| Crystal | Case | Theory | Remark | Change in work function on coating (the step in the vacuum level, with no band bending) [eV] |
|---|---|---|---|---|
| clean anatase TiO2(101) surface | ordered monolayer of the carboxylic acid C12H22O2 (R-COOH → RCOO* + H*, R = undec-10-enyl, H* on a surface anion), 2.58 molecules per square nanometre, with 1 in the computational cell | optB88-vdW on rev-vdW-DF2 geometries | this kind of calculation missed its lab check; such changes were mostly too negative | -1.27 |